DFT results

formula	space group	case	theory	remark	result
CsLiMgTe2	No. 119	-	PBEsol	-	elastic modulus C13 11.63 GPa; elastic modulus C33 28.78 GPa; elastic modulus C44 11.30 GPa; Poisson's ratio νH in the Hill approximation 0.236; longitudinal sound speed in the polycrystalline material 2.912 km s⁻¹; isotropic aggregate VS 1.710 km s⁻¹
GaN (gallium nitride)	-	[1-100], [11-20] shear strain component = +2.25%	PET-MAD-S 1.6 (machine-learned potential)	-	minimum optical phonon frequency ω_min at the Γ point (imaginary modes negative) 140.5 cm-1
ScNb2Zn	P4/mmm	-	LAK	-	calculated band-gap energy 0.00 eV
Sn5Ge2Si3	No. 160	-	GFN1-xTB (tight binding)	without LO-TO splitting	highest phonon wavenumber at q = 0 (without LO–TO splitting) 361 cm-1